Calculated properties

FeCoMnNi in Pmmm, No. 47, +2% axial strain along [100] at fixed cross-section by MEAM (force field) => strain-induced change in total energy 3.542 meV/atom, stress along the uniaxial loading direction (positive for tension) 4.840 GPa
InB3P4 in P-43m, +2.4% uniaxial strain along [111] by CHGNet 0.3.0+D3(BJ) (machine-learned potential) => strain-induced change in total energy 2.163 meV/atom, stress along the uniaxial loading direction (positive for tension) 2.184 GPa
GeSi2O6 in C222, +1.6% uniaxial strain along [100] by rigid-ion Morse (force field) => strain-induced change in total energy 1.406 meV/atom, stress along the uniaxial loading direction (positive for tension) 1.906 GPa
AlF3 in Pm-3m, -2% biaxial strain in the (001) plane by DFT-LDA => strain-induced change in total energy 12.46 meV/atom, average in-plane stress (tensile positive) -8.426 GPa
WSSe in P-3m1, -0.75% uniaxial strain along [11-20] by PBE+D3(BJ) => strain-induced change in total energy 0.715 meV/atom, stress along the uniaxial loading direction (positive for tension) -1.620 GPa
Sn3SSe5 in P3m1, No. 156, biaxially strained by +2% in the (0001) plane, cell otherwise fixed by SevenNet-0+D3(BJ) (machine-learned potential) => strain-induced change in total energy 7.134 meV/atom, average in-plane stress (tensile positive) 2.243 GPa
double perovskite MgLa2TiO6, +2.25% [010]/[100] shear strain by PET-OMat-S (machine-learned potential) => strain-induced change in total energy 1.445 meV/atom, shear stress component 1.663 GPa
2H-CuGaO2 in P63/mmc, -0.8% biaxial strain in the (0001) plane by MACE-MPA-0+D3(BJ) (machine-learned potential) => strain-induced change in total energy 1.118 meV/atom, average in-plane stress (tensile positive) -2.032 GPa
Au3Ag3Sn2 in Pmm2, No. 25, uniaxial strain ∥ [010]: -0.8% by PET-OMAD-S (machine-learned potential) => strain-induced change in total energy 0.237 meV/atom, stress along the uniaxial loading direction (positive for tension) -0.526 GPa
Cs2RbInF6 in Fm-3m, No. 225, uniaxial strain ∥ [111]: -4.5% by GGA-PBEsol => strain-induced change in total energy 2.928 meV/atom, stress along the uniaxial loading direction (positive for tension) -1.090 GPa
Si3Ge2Sn in P3m1, No. 156, biaxial ε_∥ = +1%, (0001) plane by PET-MAD-S 1.6 (machine-learned potential) => strain-induced change in total energy 2.125 meV/atom, average in-plane stress (tensile positive) 1.441 GPa
ZnPbO2 in P4mm, No. 99, uniaxial strain ∥ [100]: -2% by optB88-vdW => strain-induced change in total energy -0.364 meV/atom, stress along the uniaxial loading direction (positive for tension) 0.285 GPa
2H-CuAlO2 in P63/mmc, -1.2% biaxial strain in the (0001) plane by rigid-ion Morse (force field) => strain-induced change in total energy 3.561 meV/atom, average in-plane stress (tensile positive) -4.949 GPa
Ag2Al2SeS3 in C2, No. 5, biaxially strained by +3% in the (001) plane, cell otherwise fixed by DFT-LDA (remark: doubtful: it includes the strain energy of another functional's geometry) => strain-induced change in total energy 25.80 meV/atom
dhcp Ag, biaxial ε_∥ = -1.2%, (0001) plane by PET-OMat-S (machine-learned potential) => strain-induced change in total energy 2.594 meV/atom, average in-plane stress (tensile positive) -1.921 GPa
Ag2InN2I in I-4m2, +1.5% biaxial strain in the (001) plane, other dimensions held by SevenNet-0 (machine-learned potential) => strain-induced change in total energy 5.195 meV/atom, average in-plane stress (tensile positive) 2.903 GPa
SnGeO4 in Cmmm, No. 65, uniaxial strain ∥ [001]: +2% by PET-MAD-S 1.6 (machine-learned potential) => strain-induced change in total energy 4.449 meV/atom, stress along the uniaxial loading direction (positive for tension) 6.561 GPa
CoPd in R-3m, No. 166, biaxial ε_∥ = -1.5%, (10-10) plane by MACE-MPA-0 (machine-learned potential) => strain-induced change in total energy 6.306 meV/atom, average in-plane stress (tensile positive) -5.120 GPa
BiFeO3 in R3c, +1.5% biaxial strain in the (0001) plane by MACE-MPA-0 (machine-learned potential) (remark: not the ground state) => strain-induced change in total energy 5.219 meV/atom, average in-plane stress (tensile positive) 4.157 GPa
AlB7N8 in Cmm2, No. 35, uniaxial strain ∥ [001]: -1% by GFN1-xTB (tight binding) => strain-induced change in total energy 1.852 meV/atom, stress along the uniaxial loading direction (positive for tension) -5.821 GPa
WMo5C6 in Amm2, -1% uniaxial strain along [001] by MACE-MPA-0 (machine-learned potential) => strain-induced change in total energy 1.486 meV/atom, stress along the uniaxial loading direction (positive for tension) -4.651 GPa
Na2BaMgPNO8 in P3, No. 143, uniaxial strain ∥ [11-20]: +2.4% by GGA-PBE => strain-induced change in total energy 2.090 meV/atom, stress along the uniaxial loading direction (positive for tension) 2.466 GPa
MgZn2O3 in P63mc, +2% biaxial strain in the (10-10) plane by rigid-ion Morse (force field) => strain-induced change in total energy 4.202 meV/atom, average in-plane stress (tensile positive) 2.916 GPa
tetragonal CsO2, biaxial ε_∥ = -2%, (001) plane by SevenNet-l3i5 (machine-learned potential) => strain-induced change in total energy 2.970 meV/atom, average in-plane stress (tensile positive) -1.030 GPa
HfZrGe2O8 in P2, No. 3, biaxial ε_∥ = +1%, (100) plane by PET-MAD-S 1.6 (machine-learned potential) => strain-induced change in total energy 1.753 meV/atom, average in-plane stress (tensile positive) 2.279 GPa
SnGe3Se4 in C2/m, +0.5% biaxial strain in the (001) plane by r2SCAN meta-GGA => strain-induced change in total energy 0.336 meV/atom, average in-plane stress (tensile positive) 0.520 GPa
2H-SiGe, biaxial ε_∥ = +3%, (0001) plane by r2SCAN meta-GGA => strain-induced change in total energy 24.38 meV/atom, average in-plane stress (tensile positive) 5.716 GPa
C15 Laves phase TaV2, +1.5% axial strain along [001] at fixed cross-section by PET-MAD-S 1.6 (machine-learned potential) => strain-induced change in total energy 2.926 meV/atom, stress along the uniaxial loading direction (positive for tension) 4.198 GPa
InGaSeTe in Fmmm, +2.4% uniaxial strain along [100] by GGA-PBE => strain-induced change in total energy 2.917 meV/atom
Pb3Se2Te in P-3m1, No. 164, biaxial ε_∥ = -0.75%, (0001) plane by r2SCAN meta-GGA => strain-induced change in total energy 0.829 meV/atom, average in-plane stress (tensile positive) -0.548 GPa
CoCuSi2 in Pmc21, +0.75% biaxial strain in the (001) plane by PET-OMAD-S (machine-learned potential) => strain-induced change in total energy 0.862 meV/atom, average in-plane stress (tensile positive) 1.509 GPa
Ga2Al2SnO8 in C2/m, No. 12, biaxial ε_∥ = -1%, (100) plane by r2SCAN meta-GGA => strain-induced change in total energy 2.506 meV/atom, average in-plane stress (tensile positive) -3.631 GPa